First-principles data

InGaZnO4 (amorphous, quench rate = 270 K/ps), O atom (bonded to 2 Ga and 1 Zn; 2.36 Å from the defect) at interstitial H (charge +1; as a hydroxyl; nearest metals Ga at 2.3 Å, In at 2.5 Å, Ga at 2.5 Å, Zn at 2.6 Å and Ga at 2.7 Å) by r2SCAN meta-GGA (remark: such values missed their lab check; a learned potential made the glass) → quadrupole coupling C_Q of ¹⁷O 5.00 MHz, field-gradient asymmetry η 0.84